IrNi3Cu2 in P-3m1 was studied in r²SCAN, where its net magnetic moment μ equals 0.51 μ_B/atom.
KIrF6 in R-3m was studied in mBJ, where its net magnetic moment μ equals 0.25 μ_B/atom.
Within HSE, ζ-MnZn13 is found to have a net magnetic moment μ of 0.21 μ_B/atom.
Within GGA-PBEsol, Y2Co6Al3B in P-6m2 (uniaxial strain ε = -1% along [0001]) (remark: doubtful) is found to have a net magnetic moment μ of 0.00 μ_B/atom.
Within HSE, TaFe2B in Cmcm is found to have a net magnetic moment μ of 1.18 μ_B/atom.
Within r²SCAN, CoPt7 in I4/mmm is found to have a net magnetic moment μ of 0.49 μ_B/atom.
Ag2CoI4 in P-42m (UUD spin structure) was studied in TM, where its net magnetic moment μ equals 0.14 μ_B/atom.
Within OFR2, Ag2FeCuP2O8 in P-4 is found to have a net magnetic moment μ of 0.36 μ_B/atom.
Within GGA-PBEsol, Fe2Pt2CuNi2 in C2/m is found to have a net magnetic moment μ of 1.05 μ_B/atom.
Within TM, corundum-type V2O3 in R-3c (uniaxial strain ε = +3% along [11-20]) is found to have a net magnetic moment μ of 0.80 μ_B/atom.
Mn2V2Se3S3 in Pm was studied in HSE, where its net magnetic moment μ equals 1.20 μ_B/atom.
Within r²SCAN, Zr8Ir5RhMn2 in Cm is found to have a net magnetic moment μ of 0.39 μ_B/atom.
Within r²SCAN, KRhF6 in R-3 (-2% isotropic strain within the (10-10) plane) is found to have a net magnetic moment μ of 0.25 μ_B/atom.
Within MVS, Tm3PbSi in Pm-3m is found to have a net magnetic moment μ of 1.05 μ_B/atom.
Within r²SCAN, MgNi2O3 in Cmmm (on the lattice of MgCu2O3) is found to have a net magnetic moment μ of 0.26 μ_B/atom.
Within HISS, Fe2WCSn in P4/mmm (-2% isotropic strain within the (001) plane) is found to have a net magnetic moment μ of 0.82 μ_B/atom.